Computed values

According to r2SCAN on a learned potential's paths, diffusion of interstitial Cu in B2 CuZn (path: the easiest) has an activation energy for migration of 0.13 eV.